## SrHgPb (P63mc), (10-12) surface, ending in Hg over Pb and 2 Sr and, on the other side, ending in Pb over Hg and 2 Sr
DFT-r2SCAN results
mean surface energy: 0.53 J/m²
mean tensile surface stress averaged over directions: 0.5 N/m

## double perovskite Sr2InOsO6 (001), O-terminated, with 2 Sr beneath and, on the other side, terminated by 2 O, with InOs beneath
DFT-r2SCAN results
mean surface energy: 1.33 J/m²
filled surface states above valence top: 0.27 eV
mean tensile surface stress averaged over directions: 1.5 N/m

## Cr3Pt (100) (Pm-3n, no. 223), Cr2Pt-terminated, with Cr beneath and, on the other side, Cr-terminated, with Cr2Pt beneath
DFT-r2SCAN results
mean surface energy: 2.13 J/m²
mean tensile surface stress averaged over directions: -0.4 N/m

## Mg3V2Al18 (111) (Fd-3m, no. 227), terminated by 3 Al, with Mg3V beneath and, on the other side, Mg-terminated, with 3 Al beneath
DFT-r2SCAN results
mean surface energy: 1.17 J/m²
mean tensile surface stress averaged over directions: 2.1 N/m

## ScMgPt2Ga4 (100) (Amm2, no. 38), Ga-terminated, with MgPt beneath and, on the other side, Ga-terminated, with ScPt beneath
DFT-r2SCAN results
mean surface energy: 1.32 J/m²
mean tensile surface stress averaged over directions: 1.8 N/m

## ScMg2Rh (103) (I4/mmm, no. 139), Mg-terminated, with Mg and Mg beneath and, on the other side, Rh-terminated, with Sc beneath
DFT-r2SCAN results
mean surface energy: 1.33 J/m²
mean tensile surface stress averaged over directions: 0.6 N/m

## Y3ScAl8 (0001) (R3m, no. 160), Y-terminated, with Al, Y, 3 Al and Sc beneath and, on the other side, terminated by 3 Al, with Y and Al beneath
DFT-r2SCAN results
mean surface energy: 1.37 J/m²
mean tensile surface stress averaged over directions: 1.3 N/m

## Mn2CoIn (011) (Imm2, no. 44), terminated by a half layer of Mn, with Mn and Co beneath and, on the other side, terminated by a half layer of Mn, with In beneath
DFT-r2SCAN results
mean surface energy: 1.48 J/m²
mean tensile surface stress averaged over directions: 1.8 N/m